We ran MACE-MPA-0 (machine-learned potential) on Au1 In2 Ni3 (P3̄m1) and found that its lowest ω_opt(Γ) (< 0 if imaginary) is 79.45 cm⁻¹.
We ran rVV10 on γ-gallium selenide (R3m) and found that its lowest ω_opt(Γ) (< 0 if imaginary) is 54.50 cm⁻¹.